Calculated properties

## Nb2Se5 (Pbam), at 2 GPa
revTPSS results
remark: doubtful: it includes the strain energy of another functional's geometry
H − H(I4/mmm): -316.9 meV atom⁻¹

## SiO2 (P41212), at 6 GPa
r2SCAN+D3(BJ) results
remark: doubtful: it includes the strain energy of another functional's geometry
H − H(I4/mmm): -201.9 meV atom⁻¹

## Nb$_{2}$S$_{5}$ (Pbam, no. 55), at 7.5 GPa
PET-OMat-S (machine-learned potential) results
H − H(I4/mmm): -594.3 meV atom⁻¹